Simulation summary

| compound | case | method | remark | result |
|---|---|---|---|---|
| bare Pnma-NiSi(010) (shortest cell edge along b) | surface Ni atom (bonded to 5 Si, and to B of the adsorbate; 0.1 Å below the adsorbate-free surface's top heavy atom) beside intact adsorbed BH3, coverage 0.89 per nm² | r2SCAN ΔSCF on r2SCAN+rVV10 geometries | its lab check passed, but had no case like this; the thin slab distorts; the surface is metastable, as it has a lower form | Ni 2p3/2 binding energy shift relative to the substrate peak -0.62 eV; ΔBE_initial(Ni 2p3/2) vs. substrate peak -0.59 eV; Ni 2p3/2 XPS shift due to final-state effects, measured from the substrate's own peak -0.03 eV |
| Ru(0001) slab with an ordered (2×2) overlayer of O adatoms in threefold hcp positions (¼ monolayer) | Ni atom (bonded to 4 C, and to 3 Ru of the surface) of intact adsorbed NiCp2, coverage 0.99 per nm² | r2SCAN ΔSCF on r2SCAN+rVV10 geometries | not checked against measurements; partly dissociated, with a bond stretched by over 18%; less sure for a transition metal in a compound | Ni 2p3/2 BE shift from Ni with 4 bonded C neighbors in Ni(CO)4 vapor (WF of the adsorbate-free surface added) -4.84 eV; nickel 2p3/2 chemical shift (initial-state part, relative to nickel bonded to 4 C in Ni(CO)4 vapour, after adding the work function of the surface without adsorbates) -1.93 eV; final-state (FS) term of the Ni 2p3/2 CLS (ref. Ni bound to 4 C in Ni(CO)4 gas, adsorbate-free surface WF added) -2.91 eV |